Calculated properties

| compound | system | functional | remark | segregation energy from its most stable site in bulk Cu (negative if bound) (most stable site) [eV] |
|---|---|---|---|---|
| Mg at the Σ19 (331)[1-10] symmetric tilt grain boundary in fcc Cu | 0.9 solute atoms per nm² | RPBE | the same calculation in r2SCAN missed its lab check | -0.30 |